Simulation summary

α-cristobalite SiO2(101) with 4.9 single silanols per nm², etch step (*CH2)SiF3 + HF(g) → *CH3 + SiF4(g) (HF breaking the last Si-C back bond), 1.63 nm² cell / HSE06-D3(BJ)//r²SCAN+rVV10 with a ωB97M-V cluster correction (remark: r2SCAN+rVV10 missed its lab check on barriers) / energy barrier from the adsorbed reactants to the transition state 2.04 eV / saddle-point energy relative to the separated-reactant asymptote 1.46 eV / transition-state energy relative to the adsorbed products 2.67 eV
gas-phase reaction Hf(CH3)2Cp2 + Si(OH)3(Si(OH)3) → Hf(Si(OH)3)(CH3)Cp2 + Si(OH)3(CH3), second reactant: a molecular model of an oxygen vacancy, which is an Si-Si bond; surface modeled: silica / ωB97X-D3(BJ) / r(Hf–Si) for the bond formed in the first product 2.69 Å / BO_Mayer(Hf–Si) of the new bond in product 1 0.89 / Hirshfeld charge of Hf in the first product 0.45 e / Si-C bond length in the second product (bond formed by the reaction) 1.85 Å / BO_Mayer(Si–C) of the new bond in product 2 1.15 / Hirshfeld charge at the Si center of the second product 0.52 e
clean TiN(100), N atom (in C9H24N3Zr; bonded to 2 C and Zr) of the adsorbed product of the step Zr(NEtMe)4 → Zr(NEtMe)3* + NEtMe*, 0.86 nm⁻² coverage / r²SCAN ΔSCF on r²SCAN+rVV10 geometries (remark: its lab check passed, but had no case like this; the product may have lower forms) / initial-state component of the N 1s binding energy shift with respect to the substrate line 0.45 eV
adsorbed C2H5 on Ir(111) with preadsorbed CO at 7.8 per nm², 1.03 nm² surface supercell / optB88-vdW//rev-vdW-DF2 (remark: the same calculation in rev-vdW-DF2 missed its lab check on clean surfaces; the layer rearranges into a higher form than its reference, and a lower one may exist) / energy of formation from CH4(g) and H2(g) 1.28 eV / change in adsorption energy relative to the clean surface (positive = weaker binding) 0.53 eV